When Ca₂Ru₂Rh₃B₄ [#69] is calculated with r²SCAN, the mean Bader basin volume (Ca) is 12.9 Å³, the mean Bader basin volume (Ru) is 17.6 Å³, the mean Bader basin volume (Rh) is 17.7 Å³ and the mean Bader basin volume (B) is 9.3 Å³. We ran r²SCAN on Fr₂KCrH₆ [#225] and found that its nearest neighbours (Cr–H) is 1.77 Å, its nearest neighbours (K–H) is 2.76 Å and its nearest neighbours (Fr–H) is 3.24 Å. We ran r²SCAN on BaPbAl₄O₈ [#44] and found that its volume is 14.0 Å³/atom. We ran r²SCAN on LaPtCuAl5 [Imm2] and found that its electrons per atom (filled shells, La 5d) is 2.2, its band centre from the Fermi level (filled shells, La 5d) is -2.53 eV, its electrons per atom (filled shells, La 4f) is 0.2, its band centre from the Fermi level (filled shells, La 4f) is -1.64 eV, its electrons per atom (filled shells, Pt 5d) is 9.0 and its band centre from the Fermi level (filled shells, Pt 5d) is -4.67 eV.